Simulation summary

| crystal | symmetry | case | method | magnetic moment per atom [μB/atom] |
|---|---|---|---|---|
| Lu₄Mn₃O₁₀ | I4/mmm, no. 139 | - | PBE+U | 0.76 |
| Fe₃Ni₃Si₂ | Pmmm, no. 47 | +1% equibiaxial strain in (100) | DFT (PBEsol) | 0.80 |